| Compound | System | Functional | Remark | Result |
|---|---|---|---|---|
| amorphous InGaZnO4 of low density (4.75 g/cm³) | Ga atom (bonded to 4 O; 3.33 Å from the defect) at an O vacancy (charge 0; the missing O was bonded to 1 In, 1 Ga and 1 Zn; nearest metals Ga at 1.5 Å, In at 1.9 Å, Zn at 2.2 Å, Ga at 3.3 Å and Ga at 3.4 Å) | r2SCAN | such values missed their lab check; a learned potential made the glass | ⁷¹Ga C_Q 15.0 MHz; electric field gradient asymmetry parameter 0.62 |
| SF4 adsorbed on α-cristobalite SiO2(101) with 2.4 OSiMe3 and 2.4 OH per nm² | coverage 0.61 per nm², reacted: split into CH3SF3 (with CH3 from the surface, unbound) and F (on Si), 1 S-F bond opened | rev-vdW-DF2//r2SCAN+rVV10 | not checked against measurements; one of several forms of this termination; other products may be lower | ΔE_ads, reactive, from the gas phase (exothermic < 0) -2.39 eV |